Calculated properties

We ran HSE06 (partly with r²SCAN force constants) + T-matrix and Boltzmann transport on B on Si's site in beta-Si3N4 in P63/m (neutral, 1 unpaired electron, 1e20 defects/cm³, averaged over directions) (remark: the same calculation in r2SCAN missed its lab check; leaves out scattering by the defect's spin or reorientation; this method makes the pure crystal's conductivity far too high) and found that its increase in thermal resistivity at 300 K is 1.8 m K/kW.

We ran r²SCAN+rVV10//rev-vdW-DF2 on Ni(CH2CHCH2)2 on δ-Ni2Si(100) in the b < a < c setting, Ni-terminated, precovered with CH3 (6.7 nm⁻²) (in-plane cell area 1.05 nm²) (remark: the same calculation in rev-vdW-DF2 missed its lab check on clean surfaces; it binds differently on the clean surface) and found that its ΔΔE_ads vs. clean surface (positive = weaker binding) is 2.81 eV.

When Zr(CH3O) adsorbed on Al-terminated D023-ZrAl3(110) is calculated with rev-vdW-DF2, the d_min(Zr–Al), adsorbate Zr to surface Al is 2.81 angstrom, the intra-adsorbate C–H bond length is 1.10 angstrom, the intra-adsorbate Zr–O bond length is 1.92 angstrom and the intra-adsorbate C–O bond length is 1.41 angstrom.

When a surface Ir atom (bonded to 9 Ir, and to Cl of the adsorbate; 1.2 Å below the adsorbate-free surface's top heavy atom; one of 2 alike) beside reacted NbCl5 (split into Cl4Nb (on Ir and O) and Cl (on Ir)) on Ir(111) with a quarter monolayer of O adsorbed at fcc hollows in a (2×2) pattern (areal coverage of 0.98 per square nanometer) is calculated with PBEsol ΔSCF on r²SCAN+rVV10 geometries (remark: its lab check passed, but had no case like this; other products may be lower), the binding energy of the Ir 4f7/2 photoemission line (zero at the Fermi level, calibrated using one measured line) is 60.64 eV and the XPS chemical shift of Ir 4f7/2 from the substrate component is -0.17 eV.

When the reactant complex of the gas-phase abstraction Co(Me-amd)2 + OH → Co(CH3NC(CH2)NCH3)(Me-amd) + H2O (quintet; Me-amd: N,N'-dimethylacetamidinate) is calculated with ωB97M-V//ωB97X-D3(BJ) (remark: not checked against measurements), the enthalpy change from the free reactants at 298 K is -151.6 kJ mol⁻¹.

We ran r²SCAN+rVV10 on a substrate-free HfO2 film 6 cation layers thick, cut parallel to the (-111) plane of the monoclinic P21/c crystal (clean surfaces, 2 In substituting for Hf and 1 O vacancy per 44 Å² cell, dopants in the subsurface (second) cation layer) (remark: not checked against measurements; includes a move of the O vacancy to the surface; the k-mesh can miss a band edge) and found that its IP (surface near the dopants) is 6.02 eV and its electron affinity (E_vac − E_C), near-dopant face is 2.72 eV.

When a freestanding NW (wire axis ∥ [2-1-10], D = 0.61 nm) of titanium (Ti) in P63/mmc (5 atoms per period) is calculated with r²SCAN (remark: partly reconstructed from the ideal cut; magnetic here, unlike the bulk, perhaps spuriously; a lower magnetic state may have been missed), the density of states at the Fermi level is 0.682 states/(eV atom).

We ran r²SCAN on an O atom (bonded to 1 Ga and 2 Zn; 3.92 Å from the defect) at interstitial H (charge -1; as a hydroxyl; nearest metals Zn at 2.2 Å, Zn at 2.3 Å, Zn at 2.4 Å, Zn at 2.5 Å and Zn at 2.8 Å) in amorphous Ga-Zn oxide (Ga:Zn = 1:1) (remark: such values missed their lab check; a learned potential made the glass; metals trap two of the electrons; includes a lasting rearrangement of the glass) and found that its electric quadrupole coupling constant C_Q of the O-17 nucleus is 3.25 MHz and its EFG tensor asymmetry is 0.49.

We ran PBEsol ΔSCF on r²SCAN+rVV10 geometries on a Ta atom (in C6H19N3OTa; bonded to 3 N and O, and to 2 O of the surface) of the adsorbed product of the step O-Ta(NMe2)4* + H2O → O-Ta(NMe2)3(OH)* + HNMe2 (earlier: Ta(NMe2)5 binds at O-H and loses NMe2 as HNMe2) on OH-terminated amorphous Ta2O5 (4.7 OH nm⁻²) (areal coverage of 0.79 per square nanometer) (remark: its lab check passed, but had no case like this; one small patch, and a learned potential made the glass; the surface is metastable, as it has a lower form; the product may have lower forms; less sure for a transition metal in a compound) and found that its XPS chemical shift of Ta 4f7/2 from the substrate component is -1.22 eV.

When F at a vacancy trap on the Mo sublattice of molybdenum mononitride (MoN) in Pnma (F coordinated by 2 Mo and 3 N, host N displaced from the lattice sites) is calculated with PBEsol on rescaled r²SCAN geometries (remark: not checked against measurements), the vacancy trapping energy of interstitial fluorine neglecting zero-point energy (positive when trapping is favorable) is 2.50 eV and the E_b(F–vacancy) for interstitial F (positive = bound, incl. r²SCAN ZPE) is 2.52 eV.

When an O atom (bonded to 2 Ga and 1 Zn at 1.82 to 1.94 Å) in amorphous oxide with a metal composition of In:Ga:Zn = 1:4:1 (undefected host, quenched structure no. 6) is calculated with LAK on r²SCAN geometries (remark: such values missed their lab check; a learned potential made the glass), the electric quadrupole coupling constant C_Q of the O-17 nucleus is 5.16 MHz.

We ran G0W0@ωB97X-D3(BJ)//ωB97X-D3(BJ) on gaseous ScH(NEtMe)2 (name: bis(ethylmethylamido)hydridoscandium) (remark: not checked against measurements) and found that its ionization energy of occupied level 13, counted from the highest, degenerate levels grouped is 15.0 eV, its ionization energy of occupied level 14, counted from the highest, degenerate levels grouped is 15.5 eV, its ionization energy of occupied level 15, counted from the highest, degenerate levels grouped is 15.9 eV, its ionization energy of occupied level 16, counted from the highest, degenerate levels grouped is 19.1 eV, its ionization energy of occupied level 17, counted from the highest, degenerate levels grouped is 21.4 eV and its ionization energy of occupied level 18, counted from the highest, degenerate levels grouped is 23.8 eV.

When an O atom (bonded to 2 In, 1 Ga and 1 Zn; 3.42 Å from the defect) at an O vacancy with one H 3.8 Å away (charge -1; as H on metal; the missing O was bonded to 3 Ga; the metals nearest to the vacant site are Ga at 1.4 Å, In at 2.1 Å, Zn at 2.4 Å, Ga at 3.3 Å and Ga at 3.4 Å) in amorphous In-Ga-Zn oxide (In:Ga:Zn = 1:3:2) is calculated with r²SCAN (remark: not checked against measurements; a learned potential made the glass; metals trap two of the electrons, and in HSE06 such forms are almost never as stable as charge +1; without the cell's charged background, about 0.2 eV higher per unit of positive charge; with the core hole its sign may differ), the initial-state O 1s binding energy relative to the average for oxygen in the defect-free film is 0.24 eV and the O 1s BE shift (initial state only, same atom, defective minus pristine) is -0.14 eV.

We ran LAK on r²SCAN geometries on an O atom (bonded to 3 Ga; 3.68 Å from the defect) (the lower in coupling of 2 such) at an O vacancy holding two H (charge 0; as two H on metals; the missing O was bonded to 3 Ga; nearest metals Ga at 1.9 Å, Ga at 2.2 Å, Ga at 2.6 Å, Ga at 2.7 Å and Ga at 2.9 Å) in non-crystalline Ga2O3 (remark: such values missed their lab check; a learned potential made the glass) and found that its electric quadrupole coupling constant C_Q of the O-17 nucleus is 5.46 MHz.

We ran r²SCAN ΔSCF on r²SCAN+rVV10 geometries on a surface F atom (bonded to Si of the adsorbate; 0.1 Å above the adsorbate-free surface's top heavy atom) beside reacted SiH2Cl2 (split into ClFH2Si (with F from the slab, with no bond to the surface) and Cl (on Zn)) on fluorinated w-ZnO(10-10), 11.9 F nm⁻² (areal coverage of 0.75 per square nanometer) (remark: its lab check passed, but had no case like this; the surface is metastable, as it has a lower form; other products may be lower) and found that its E_B(F 1s) (adsorbate-free surface E_vac = 0, calibrated to one experimental line) is 692.99 eV.

When the reaction CoCp(CO)2* → CoCp(CO)* + CO* on Co/Si-terminated CoSi2(110) is calculated with optB88-vdW//rev-vdW-DF2 (remark: this method puts whole depositions too far uphill), the reaction energy relative to isolated adsorbed species, without coadsorbate interactions is -1.21 eV.